Calculations on CdGa2Ni6 [C2/m, no. 12] with PET-OMat-S (machine-learned potential) yield a formation energy of -0.09 eV per atom. With DFT (PBEsol), we obtain for ZnLiTlS2 [I-4m2, no. 119] (remark: doubtful) a Poisson's ratio (Hill average) of 0.313 and an elastic Debye temperature of 214.6 K. Calculations on C16H8F2N2Te2 [P21/c, no. 14] with r2SCAN+D3(BJ) yield a density of states within about 0.4 eV of the Fermi level of 0.043 states/eV per atom. With SevenNet-l3i5 (machine-learned potential), we obtain for Al3Zn2CoY3 [P-62m, no. 189] an elastic constant C44 of 40.91 GPa, a Poisson's ratio (Hill average) of 0.329, a longitudinal speed of sound in a polycrystal of 4.748 km/s, a transverse speed of sound in a polycrystal of 2.398 km/s and an elastic Debye temperature of 295.8 K.